* Cu1 Ru1 Y1 (space group #12): r²SCAN+SOC DOS near E_F (about ±0.4 eV) 0.621 states/eV per atom
* RhCuAl2 (space group Fm-3m), neutral Al vacancy, 32-atom cell: DFT-PBEsol DOS near E_F (about ±0.4 eV) 0.366 states/eV per atom